V3Si2Ge4 (#5) by DFT-LDA → calculated bandgap 0.00 eV
SnFeMn2 (#216) by r²SCAN (remark: doubtful) → lowest zone-center optical phonon frequency (negative if imaginary) -97.27 cm^-1
CaZnAl (C2/m) by N12 → DOS near EF (about ±0.2 eV) 0.482 states/eV per atom
CsNO3 (#59), under biaxial strain of -1% in the (100) plane by SOGGA → elastic strain energy 0.883 meV/atom, average of the two in-plane principal stresses (tension taken as positive) -0.549 GPa
MnCo4Ga3 (R-3m), -2.4% biaxial strain in the (0001) plane by HSE (remark: doubtful: the run may have ended in a false, metastable or unconverged electronic or spin state) → total magnetic moment per atom 1.24 μB/atom
MoRhCu4 (F-43m) by DFT-LDA → DOS near EF (about ±0.2 eV) 0.786 states/eV per atom
CaGeN (#129), uniaxially strained by +1% along [001] by r²SCAN → a 3.637 Å, lattice constant c 7.241 Å, ρ 4.393 g cm⁻³, mean nearest-neighbor separation 2.027 Å, min. N–1NN distance 1.840 Å, first-shell N bond distance (max.) 1.840 Å
HfZrC (P3m1) by r²SCAN → a 3.304 Å, lattice constant c 5.380 Å, ρ 9.199 g cm⁻³, mean nearest-neighbor separation 2.282 Å
InAu5 (#187) by PET-MAD-S 1.6 (machine-learned potential) → modulus of rigidity (Hill average) 15.35 GPa, VRH-averaged elastic modulus E 43.92 GPa, stiffness matrix element C11 109.8 GPa, stiffness matrix element C12 93.45 GPa, stiffness matrix element C13 107.0 GPa, stiffness matrix element C33 147.7 GPa
AlCoSi (#11), at p = 3 GPa by MS-B86bl → DOS near EF (about ±0.2 eV) 0.460 states/eV per atom
PtK2S2 (#36) by r²SCAN → ρ 4.503 g cm⁻³, mean nearest-neighbor separation 2.701 Å, a 3.625 Å, cell parameter along the b axis 11.57 Å, lattice constant c 11.86 Å, average bond length from Pt to its 4 closest atoms 2.374 Å
Cu2Zn3V (#123) by PET-MAD-S 1.6 (machine-learned potential) → mean atomic volume 12.7 A^3/atom
MgSrNI (#186) by r²SCAN → ρ 4.778 g cm⁻³, mean nearest-neighbor separation 2.611 Å, a 3.755 Å, lattice constant c 14.39 Å, Mg-site bond length averaged over the 3 nearest neighbours 2.348 Å
TaLuO4 (#13), uniaxially strained by +2.4% along [010] by r²SCAN (remark: without LO-TO splitting) → highest phonon wavenumber at q = 0 (without LO–TO splitting) 821 cm^-1
TaLa2KS4O2 (#2) by GGA-PBEsol → electron band mass 0.64 m_e
LaPdCuZn (R3m), -1.2% biaxial strain in the (11-20) plane by r²SCAN → a 4.332 Å, lattice constant c 14.44 Å, ρ 7.854 g cm⁻³, mean nearest-neighbor separation 2.641 Å, min. Cu–1NN distance 2.533 Å, first-shell Cu bond distance (max.) 3.155 Å